Computed values

dissociation of adsorbed N2H4 into adsorbed NH2NH and H on CO-precovered Ir(111) (7.8 CO per nm²), periodic surface cell of 1.03 square nanometres | optB88-vdW//rev-vdW-DF2 (remark: the same calculation in rev-vdW-DF2 missed its lab check on clean surfaces' barriers; the layer rearranges into a higher form than its reference, and a lower one may exist) | Ea from the adsorbed reactant: 0.83 eV | activation barrier for the back reaction starting from separately adsorbed products: 0.89 eV | transition-state destabilization relative to the clean surface, both energies referenced to the gas (positive = less stable): 0.40 eV